Computed values

Within r2SCAN-D4//ωB97X-D3(BJ), the gas-phase metathesis reaction V(N(CH$_{3}$)$_{2}$)4 + AlH$_{3}$ ⟶ VH(N(CH$_{3}$)$_{2}$)3 + AlH$_{2}$(N(CH$_{3}$)$_{2}$) (remark: not checked against measurements) is found to have a transition-state enthalpy at 298 K relative to the separated reactants, doublet path, step 1 of 2 of -16.8 kJ mol⁻¹.
Within ωB97M-V//ωB97X-D3(BJ), the gas-phase formation of MoO(CH$_{3}$)Cl$_{3}$ and In(CH$_{3}$)$_{2}$Cl from MoOCl$_{4}$ and In(CH$_{3}$)$_{3}$ via ligand exchange (remark: not checked against measurements; part of the path wasn't followed, so the barrier may be higher) is found to have a ΔH‡(298 K) from separated reactants on the singlet surface of -19.0 kJ mol⁻¹.
the gas-phase silylation Ti(N(CH3)2)4 + SiH2Cl2 → Ti(N(CH3)2)3(SiHCl2) + HN(CH3)2 was studied in PW6B95-D3(BJ)//ωB97X-D3(BJ) (remark: not checked against measurements; part of the path wasn't followed, so the barrier may be higher), where its H(TS) − ΣH(isolated starting reactants) at 298 K for step 1 of 2 on the singlet path equals 55.7 kJ mol⁻¹.
Within CCSD(T)//ωB97X-D3(BJ), the formation of CuOI and N$_{2}$ from CuI and N$_{2}$O by gas-phase O-atom transfer (remark: the same calculation in ωB97M-V missed its lab check on activation energies; a large T1 diagnostic; a far lower saddle may exist; its basis overbinds saddles with such heavy atoms, so the barrier is probably too low) is found to have a ΔH$_{TS}$ (T = 298 K, triplet, step 1/2, rel. to separated reactants) of 200.5 kJ mol⁻¹.
the protolytic elimination of HCl from SiCl(CH$_{3}$)$_{3}$ + PH$_{3}$ to form CH$_{3}$Si(CH$_{3}$)$_{2}$PH$_{2}$ in the gas phase was studied in ωB97M-V//ωB97X-D3(BJ) (remark: this method missed its lab check on activation energies), where its H(TS) − ΣH(isolated starting reactants) at 298 K for step 2 of 2 on the singlet path equals 160.6 kJ mol⁻¹.
Within PW6B95-D3(BJ)//ωB97X-D3(BJ), the gas-phase silylation Ir(EtCp)(CO)2 + SiH4 → Ir(SiH3)(CO)2 + EtCpH (EtCpH: 1-ethylcyclopentadiene) (remark: not checked against measurements) is found to have a H(TS) − ΣH(isolated starting reactants) at 298 K for step 2 of 2 on the singlet path of 129.7 kJ mol⁻¹.
the gas-phase ligand exchange Ir(Me-amd)(CO)2 + Zn(C2H5)2 → Ir(C2H5)(CO)2 + Zn(Me-amd)(C2H5) (Me-amd: N,N'-dimethylacetamidinate) was studied in ωB97M-V//ωB97X-D3(BJ) (remark: not checked against measurements; DFT didn't confirm the whole path; the saddle lies below the separated products; part of the path wasn't followed, so the barrier may be higher), where its ΔH‡(298 K) from separated reactants on the singlet surface equals 4.7 kJ mol⁻¹.
the gas-phase formation of B(CH$_{2}$CH$_{3}$)$_{2}$(CH$_{3}$) and Zn(C$_{2}$H$_{5}$)(CH$_{3}$) from B(CH$_{2}$CH$_{3}$)(CH$_{3}$)$_{2}$ and Zn(C$_{2}$H$_{5}$)$_{2}$ via ligand exchange was studied in r2SCAN-D4//ωB97X-D3(BJ) (remark: not checked against measurements), where its H(TS) − ΣH(isolated starting reactants) at 298 K for step 2 of 2 on the singlet path equals 2.4 kJ mol⁻¹.
Within PW6B95-D3(BJ)//ωB97X-D3(BJ), the gas-phase formation of NbClI$_{4}$ and BCl$_{2}$I from NbI$_{5}$ and BCl$_{3}$ via ligand exchange (remark: not checked against measurements) is found to have a H(TS) − ΣH(isolated starting reactants) at 298 K for step 2 of 2 on the singlet path of 15.3 kJ mol⁻¹.
the gas-phase oxidative addition Ru(CH2CHCHCH2)(CO)2 + CH4 → RuH(CH2CHCHCH2)(CH3)(CO)2 was studied in r2SCAN-D4//ωB97X-D3(BJ) (remark: the same calculation in ωB97M-V missed its lab check on activation energies), where its H(TS) − ΣH(isolated starting reactants) at 298 K for step 2 of 2 on the singlet path equals 57.1 kJ mol⁻¹.
Within PBE0-D3(BJ)//ωB97X-D3(BJ), the gas-phase silylation Cu(dmap)2 + SiH2Cl2 → Cu(SiHCl2)(dmap) + Hdmap (Hdmap: 1-dimethylamino-2-propanol, dmap: 1-dimethylamino-2-propoxide) (remark: not checked against measurements) is found to have a transition-state enthalpy at 298 K relative to the separated reactants, doublet path, step 1 of 2 of 21.1 kJ mol⁻¹.
Within PBE0-D3(BJ)//ωB97X-D3(BJ), the silylation Pt(acac)2 + SiHCl$_{3}$ → Pt(SiCl$_{3}$)(acac) + acacH in the gas phase (Hacac: acetylacetone (enol), acac: acetylacetonate) (remark: not checked against measurements) is found to have a H(TS) − ΣH(isolated starting reactants) at 298 K for step 2 of 2 on the singlet path of 27.6 kJ mol⁻¹.
the gas-phase ligand exchange Rh(C2H4)2(acac) + AlCl3 → Rh(C2H4)2Cl + Al(acac)Cl2 (acac: acetylacetonate) was studied in ωB97M-V//ωB97X-D3(BJ) (remark: not checked against measurements), where its H(TS) − ΣH(isolated starting reactants) at 298 K for step 2 of 2 on the singlet path equals -140.6 kJ mol⁻¹.